Relaxed structures from a DFT study of interstitial H near the interface of Si3N4 on Si(111)

They can include metastable forms and reference structures, such as a clean host or a free molecule. Learned potentials proposed many of the starting structures, and made any amorphous part.

A periodic cell (H51N166Si344, net moment 1 μB), relaxed in HSE06:
561
Lattice="11.5491 13.3358 0 -11.5491 13.3358 0 -0.9832 0.6514 26.3475" pbc="T T T"
Si 1.614 3.389 0.495
Si -4.111 6.502 0.455
Si -0.401 6.683 0.465
Si 1.614 16.724 0.495
Si -4.111 19.838 0.453
Si -0.401 20.019 0.464
Si 3.614 6.922 0.564
Si 3.614 20.257 0.565
Si -5.86 10.204 0.714
Si 1.783 10.182 0.652
Si 5.689 10.203 0.713
Si -0.322 13.65 0.727
Si 11.227 13.65 0.727
Si -6.263 16.935 0.703
Si 5.286 16.935 0.705
Si 1.783 23.518 0.651
Si -8.056 13.524 0.77
Si 3.493 13.524 0.773
Si -2.226 10.234 0.926
Si -2.225 23.57 0.926
Si -2.199 3.385 0.995
Si -2.199 16.721 0.995
Si -4.059 13.52 1.146
Si 7.491 13.519 1.147
Si 1.648 5.686 1.184
Si 1.647 19.022 1.185
Si -0.229 8.998 1.255
Si -0.229 22.333 1.256
Si -4.07 8.849 1.388
Si 7.48 8.849 1.389
Si 3.687 9.1 1.45
Si -7.863 9.1 1.45
Si -9.97 12.397 1.49
Si -6.08 12.403 1.547
Si 1.578 12.397 1.491
Si 5.47 12.402 1.547
Si -6.099 19.098 1.524
Si 5.45 19.098 1.525
Si -2.215 5.664 1.592
Si -8.056 15.722 1.567
Si 3.492 15.722 1.569
Si -4.281 15.813 1.605
Si 7.269 15.812 1.607
Si -2.215 19 1.591
Si -0.219 2.412 1.716
Si -0.219 15.747 1.716
Si -2.113 12.422 1.796
Si 9.437 12.422 1.797
Si 1.673 5.691 3.666
Si -0.221 9.014 3.711
Si 1.674 19.026 3.667
Si -0.221 22.349 3.712
Si -4.098 8.981 3.79
Si 7.453 8.98 3.791
Si 3.639 9.054 3.811
Si 3.639 22.389 3.811
Si -2.193 5.714 3.93
Si -9.915 12.396 3.861
Si -6.06 12.411 3.887
Si 1.634 12.396 3.863
Si 5.488 12.41 3.888
Si -7.988 15.726 3.912
Si 3.561 15.726 3.914
Si -4.157 15.756 3.943
Si 7.392 15.756 3.943
Si -2.192 19.049 3.929
Si -6.033 19.085 3.887
Si 5.516 19.085 3.888
Si -0.24 2.383 4.025
Si -0.24 15.718 4.025
Si -2.119 12.392 4.076
Si 9.43 12.391 4.078
Si 1.697 7.906 4.532
Si 1.697 21.241 4.534
Si 3.572 4.621 4.631
Si -2.146 7.952 4.616
Si -4.121 11.248 4.597
Si 7.427 11.248 4.598
Si -7.973 11.272 4.609
Si 3.576 11.272 4.611
Si 3.572 17.957 4.633
Si -2.144 21.286 4.619
Si -0.226 4.631 4.653
Si -6.021 7.956 4.675
Si 5.529 7.957 4.675
Si -0.212 11.209 4.681
Si -9.873 14.593 4.742
Si -6.058 14.625 4.709
Si -2.213 14.641 4.748
Si 1.676 14.594 4.744
Si 5.491 14.624 4.709
Si 9.337 14.64 4.747
Si -4.126 17.963 4.713
Si -0.227 17.966 4.653
Si 7.423 17.962 4.713
Si -0.21 24.545 4.681
Si 1.693 7.909 6.926
Si 1.694 21.244 6.928
Si -0.254 4.609 7.019
Si -2.171 7.941 6.979
Si -6.033 7.955 7.028
Si 5.517 7.955 7.027
Si -7.957 11.274 6.952
Si -4.135 11.277 6.972
Si -0.234 11.27 7.02
Si 3.591 11.274 6.955
Si 7.413 11.276 6.973
Si -7.96 17.936 7.018
Si -0.254 17.944 7.019
Si 3.589 17.937 7.021
Si -2.169 21.276 6.983
Si -0.231 24.605 7.021
Si -4.106 4.615 7.056
Si -9.869 14.607 7.086
Si -6.035 14.624 7.059
Si -2.209 14.619 7.095
Si 1.68 14.608 7.089
Si 5.513 14.623 7.059
Si 9.34 14.618 7.095
Si -4.105 17.952 7.055
Si 1.688 10.143 7.714
Si -2.193 10.174 7.71
Si -2.193 23.511 7.707
Si 1.693 23.478 7.716
Si 1.658 3.509 7.848
Si -4.11 6.841 7.789
Si -0.236 6.83 7.754
Si 3.606 6.809 7.796
Si -6.048 10.186 7.797
Si 5.499 10.185 7.801
Si -11.807 13.512 7.839
Si -7.936 13.469 7.796
Si -0.259 13.512 7.84
Si 3.612 13.469 7.799
Si 3.606 20.145 7.801
Si -4.11 20.177 7.79
Si -0.232 20.162 7.758
Si -2.187 3.498 7.864
Si -4.139 13.488 7.865
Si 7.409 13.487 7.865
Si -6.016 16.849 7.862
Si -2.187 16.834 7.865
Si 1.657 16.846 7.851
Si 5.533 16.847 7.861
Si -2.197 10.176 10.035
Si 1.683 10.176 10.037
Si -2.197 23.515 10.029
Si 1.69 23.511 10.039
Si -4.134 6.825 10.137
Si -0.239 6.82 10.1
Si -7.918 13.461 10.129
Si 3.63 13.461 10.132
Si -4.135 20.161 10.139
Si -0.233 20.15 10.106
Si -2.203 3.472 10.241
Si 1.646 3.516 10.225
Si 3.626 6.777 10.163
Si -6.054 10.186 10.16
Si 5.489 10.183 10.165
Si -11.802 13.55 10.209
Si -0.253 13.549 10.211
Si -5.981 16.847 10.249
Si -2.203 16.81 10.242
Si 5.568 16.844 10.248
Si 1.646 16.852 10.228
Si 3.624 20.118 10.17
Si -4.147 13.48 10.259
Si 7.4 13.479 10.259
Si -0.248 9.073 10.733
Si -0.251 22.411 10.712
Si 3.548 9.015 10.827
Si -4.101 9.062 10.831
Si -7.936 15.692 10.831
Si 3.612 15.693 10.835
Si -4.1 22.4 10.827
Si 3.561 22.357 10.836
Si -2.194 5.734 10.866
Si -9.854 12.391 10.874
Si -2.171 12.364 10.881
Si 1.694 12.39 10.875
Si 9.377 12.366 10.879
Si -2.193 19.071 10.87
Si 1.676 5.757 10.993
Si 1.683 19.088 11.012
Si -0.275 2.44 11.12
Si -6.073 12.359 11.112
Si 5.473 12.358 11.113
Si -0.276 15.775 11.122
Si -6 19.061 11.114
Si 5.549 19.058 11.107
Si -4.102 15.681 11.162
Si 7.447 15.68 11.163
Si -0.283 9.092 13.018
Si -0.273 22.416 13
Si 3.469 9.041 13.134
Si -4.143 9.077 13.147
Si -7.929 15.667 13.127
Si 3.609 15.691 13.133
Si -4.128 22.423 13.142
Si 3.478 22.379 13.149
Si -2.204 5.793 13.185
Si -2.163 12.334 13.201
Si 9.382 12.347 13.201
Si -9.878 12.448 13.21
Si 1.679 12.457 13.212
Si -2.201 19.134 13.19
Si 1.758 5.769 13.368
Si 1.77 19.138 13.401
Si -0.294 2.569 13.558
Si -6.142 12.31 13.55
Si 5.396 12.312 13.551
Si -4.08 15.637 13.638
Si 7.469 15.635 13.641
Si -0.297 15.902 13.559
Si -5.97 19.085 13.563
Si 5.593 19.071 13.554
Si -2.174 8.03 13.875
Si -0.179 11.254 13.895
Si -2.174 21.377 13.871
Si -0.199 24.589 13.887
Si -6.109 8.093 14
Si 5.456 8.128 13.99
Si -4.09 11.238 14.012
Si 7.455 11.251 14.008
Si -9.874 14.698 14.027
Si 1.674 14.706 14.032
Si -7.913 17.794 14.072
Si 3.644 17.818 14.09
Si 1.53 21.397 14.075
Si -0.266 5.037 14.204
Si -8.158 11.118 14.171
Si 3.382 11.109 14.172
Si -0.259 18.367 14.205
Si -3.919 4.648 14.338
Si -2.014 14.394 14.296
Si 9.537 14.399 14.296
Si -6.219 14.539 14.34
Si 5.322 14.546 14.342
Si -3.924 17.991 14.338
Si 2.104 7.759 14.573
H 3.189 7.208 15.453
H -3.908 11.045 15.483
H 7.646 11.057 15.477
N -1.913 8.211 15.598
N -6.158 8.71 15.617
N 5.448 8.818 15.583
N 0.144 11.237 15.632
N -1.873 21.554 15.591
N 0.146 24.558 15.625
N -9.581 14.777 15.733
N 1.967 14.787 15.738
N -8.02 17.212 15.684
N 3.539 17.217 15.693
N -0.557 5.878 15.813
N 0.984 8.456 15.801
N 2.991 10.438 15.812
N -8.549 10.451 15.811
H -4.438 15.467 15.801
H 7.104 15.474 15.801
N -0.552 19.206 15.816
N 1.032 21.767 15.792
N -1.711 13.584 15.859
N 9.842 13.579 15.856
N -3.458 4.797 16.03
H -2.239 9.098 15.966
N -3.458 18.13 16.029
H -2.173 22.452 15.956
H 6.277 8.601 16.127
N -6.759 14.571 16.066
N 4.789 14.572 16.07
H -5.398 8.381 16.206
Si -0.458 7.624 16.306
Si 1.313 10.118 16.324
Si -8.2 15.576 16.306
Si 3.352 15.58 16.311
Si -0.427 20.949 16.31
Si 1.327 23.442 16.318
H -10.011 14.114 16.379
H 1.535 14.126 16.386
Si -1.838 5.012 16.639
Si -7.245 9.575 16.627
Si 4.319 9.583 16.623
Si -1.838 18.344 16.638
H -0.292 3.196 16.679
Si -0.591 12.405 16.668
H -0.294 16.526 16.679
Si -0.587 25.73 16.66
N -4.376 15.57 16.811
N 7.169 15.576 16.811
N -1.266 3.398 16.861
N -1.268 16.73 16.861
Si -2.791 13.369 17.202
Si 8.765 13.366 17.201
N -4.509 13.01 17.274
N 7.044 13.014 17.278
Si -4.439 17.266 17.259
Si 7.112 17.27 17.262
Si -7.52 17.726 17.272
Si 4.035 17.728 17.283
Si -5.602 14.487 17.378
Si 5.95 14.489 17.381
H 3.278 7.617 17.5
H -3.383 7.887 17.547
N -5.914 17.931 17.5
N 5.64 17.942 17.509
H 3.239 20.961 17.513
H -3.364 21.234 17.537
H -8.032 12.422 17.577
H 3.515 12.43 17.583
H 2.007 5.446 17.67
N -6.329 10.57 17.683
N 5.22 10.583 17.686
N -1.886 11.914 17.67
N -10.901 13.052 17.729
N 0.645 13.062 17.736
H 2.008 18.769 17.674
N -1.881 25.247 17.668
N 3.695 8.5 17.78
N 3.669 21.84 17.79
N -8.284 16.207 17.887
N 3.267 16.21 17.892
N 2.946 5.525 18.041
N -0.726 8.17 18.041
N 0.985 10.41 18.025
Si -4.936 11.505 18.044
Si 6.615 11.511 18.049
N 2.946 18.865 18.041
N -0.705 21.494 18.041
N 0.993 23.736 18.019
N -1.984 5.822 18.153
H -11.246 13.881 18.204
H 0.299 13.889 18.215
N -1.984 19.156 18.151
Si -1.901 2.718 18.29
Si -1.903 16.052 18.29
Si -2.285 7.446 18.398
N -2.162 14.378 18.438
N 9.391 14.379 18.435
Si -2.273 20.782 18.392
N -3.698 10.363 18.535
N 7.852 10.365 18.534
N -8.33 12.154 18.508
N 3.216 12.157 18.513
N -3.37 3.615 18.643
N -3.372 16.95 18.641
Si -9.995 11.934 18.708
Si 1.55 11.941 18.714
H -1.492 5.384 18.922
H -1.507 18.713 18.927
Si 0.081 9.344 19.038
N -6.414 14.768 19.015
N 5.137 14.77 19.019
Si 0.089 22.676 19.037
Si -2.308 11.219 19.142
Si -2.304 24.554 19.14
H 0.149 3.521 19.163
Si -7.098 11.155 19.179
Si 4.451 11.159 19.182
H 0.145 16.857 19.164
Si -7.109 8.383 19.301
Si 4.447 8.384 19.299
N -0.595 2.894 19.436
N -5.419 8.116 19.38
Si -7.779 15.896 19.449
N -0.597 16.228 19.437
N -5.413 21.452 19.382
N -5.664 12.064 19.487
N 5.887 12.067 19.493
H -4.218 14.42 19.542
H 7.334 14.421 19.544
Si 3.771 15.895 19.455
Si 3.085 5.579 19.748
Si -4.203 9.255 19.682
Si -4.197 22.591 19.681
Si 3.085 18.914 19.751
Si -2.86 14.006 19.945
Si 8.692 14.006 19.944
H -9.902 15.078 19.925
H 1.647 15.078 19.928
N -3.075 7.782 19.999
N -1.206 10.16 20.009
N -3.067 21.117 19.994
N -1.202 23.493 20.005
N 3.708 7.131 20.145
Si -3.754 4.177 20.177
Si -5.966 13.583 20.17
Si 5.584 13.585 20.174
Si -3.755 17.512 20.176
N 3.709 20.464 20.15
N -4.935 5.416 20.298
N 1.181 9.001 20.349
N -7.425 9.814 20.266
N 4.125 9.814 20.264
N -2.957 12.331 20.318
N 8.596 12.331 20.315
N -7.477 17.499 20.272
N 4.072 17.498 20.275
N -4.935 18.752 20.295
N -10.04 11.964 20.442
N 1.507 11.968 20.447
N 1.185 22.336 20.351
N 1.534 6.108 20.538
Si -4.716 7.017 20.478
N -9.099 15.322 20.496
N 2.451 15.32 20.5
N 1.533 19.442 20.54
Si -4.71 20.352 20.476
Si 2.204 7.691 20.827
H -2.467 7.887 20.817
Si 2.205 21.025 20.831
H -2.46 21.221 20.812
N -2.261 4.524 20.937
N -2.262 17.859 20.936
Si -1.172 3.158 21.008
Si -1.174 16.493 21.009
N -4.344 9.936 21.218
N 7.209 9.935 21.217
N -2.377 15.153 21.157
N 9.175 15.153 21.156
N -4.773 16.574 21.231
N 6.777 16.574 21.232
Si 5.514 17.75 21.226
Si -6.036 17.751 21.224
N -7.175 12.958 21.266
N 4.374 12.962 21.269
Si 1.362 10.485 21.37
Si 1.363 23.821 21.369
Si -8.779 12.512 21.616
Si 2.77 12.512 21.62
N -4.976 13.991 21.566
N 6.576 13.991 21.569
Si -3.807 11.548 21.714
Si 7.743 11.549 21.711
N 0.334 3.916 21.788
Si -1.336 10.103 21.785
N 0.334 17.251 21.789
Si -1.335 23.437 21.783
Si 0.667 5.576 21.904
Si 0.666 18.91 21.905
Si -7.782 9.65 22.032
Si 3.768 9.648 22.03
Si -3.936 15.298 21.972
Si 7.616 15.298 21.973
N -5.01 20.69 22.148
N -5.015 7.355 22.15
Si -9.465 15.3 22.208
Si 2.086 15.298 22.212
N -8.808 10.937 22.334
N 2.742 10.936 22.334
N 2.722 8.264 22.375
N 2.723 21.6 22.378
Si -2.112 5.038 22.526
N -0.836 6.209 22.525
Si -4.945 8.978 22.547
N 0.149 10.435 22.518
Si -2.113 18.373 22.525
N -0.837 19.544 22.526
Si -4.942 22.313 22.544
N 0.15 23.771 22.517
N -2.427 11.168 22.602
Si -6.057 13.141 22.57
Si 5.494 13.141 22.572
N -2.425 24.504 22.599
N -1.938 8.699 22.759
N -9.116 13.681 22.767
N 2.433 13.679 22.772
N -1.936 22.035 22.757
N -6.35 18.321 22.872
N 5.199 18.32 22.875
N -5.016 11.893 23.003
N 6.534 11.892 23.002
H 2.603 5.485 23.115
N -6.469 9.555 23.062
N 5.082 9.553 23.059
H 2.602 18.82 23.116
N -10.937 15.263 23.191
N 0.612 15.262 23.192
N -3.483 5.512 23.324
N 1.684 5.887 23.286
N -8.208 16.032 23.253
N 3.343 16.03 23.256
N -3.483 18.845 23.324
N 1.684 19.222 23.287
N -1.593 3.612 23.402
Si -5.081 6.111 23.392
N -1.594 16.946 23.401
Si -5.08 19.446 23.391
Si 0.105 3.528 23.49
Si 0.104 16.863 23.491
Si -1.066 7.477 23.654
N -3.733 15.241 23.669
N 7.817 15.242 23.67
Si -1.066 20.813 23.654
Si 1.97 7.546 23.774
Si -2.644 9.923 23.789
Si 1.97 20.881 23.775
Si -2.643 23.26 23.787
N -6.58 13.909 24.012
N 4.971 13.909 24.015
Si -8.245 14.416 24.028
Si 3.306 14.416 24.032
Si -7.145 17.189 24.005
Si 4.405 17.188 24.007
N 0.424 8.21 24.136
N -4.262 9.537 24.079
Si -5.603 10.658 24.067
Si 5.947 10.656 24.066
N 0.424 21.545 24.136
N -4.261 22.872 24.077
Si 0.187 9.944 24.176
Si 0.187 23.28 24.174
Si -2.417 2.671 24.588
Si -5.186 14.863 24.561
Si 6.365 14.863 24.563
Si -2.418 16.005 24.587
N -1.38 10.165 24.909
Si -10.952 15.053 24.899
Si 0.597 15.053 24.9
N -5.941 16.32 24.883
N 5.61 16.32 24.885
N -1.38 23.501 24.908
Si -3.186 5.702 25.006
H 3.896 7.988 24.963
H -9.529 11.194 24.961
H 2.02 11.194 24.961
Si -3.186 19.037 25.005
H 3.895 21.324 24.964
N -1.861 6.874 25.133
N -1.861 20.209 25.133
N 0.637 3.493 25.163
N -4.807 6.45 25.156
N 2.962 7.65 25.17
H -6.598 12.253 25.22
H 4.952 12.251 25.219
N 0.636 16.828 25.164
H -5.257 16.993 25.222
H 6.294 16.993 25.223
N -4.806 19.786 25.154
N 2.962 20.985 25.171
N 1.129 10.829 25.266
H -1.418 11.092 25.312
H -8.162 18.908 25.32
H 3.387 18.907 25.322
N 1.129 24.164 25.266
H -1.417 24.428 25.311
N -1.188 1.474 25.351
N 5.068 11.25 25.379
N -6.482 11.252 25.38
N -9.381 14.332 25.383
N 2.168 14.332 25.386
N -1.189 14.809 25.351
N -7.662 18.031 25.393
N 3.887 18.03 25.395
N -2.999 4.036 25.596
H -3.882 13.321 25.606
H 7.669 13.321 25.608
N -2.999 17.371 25.596
H -3.403 11.271 25.837
H 8.147 11.271 25.837
N -4.473 14.099 25.864
N 7.078 14.1 25.865
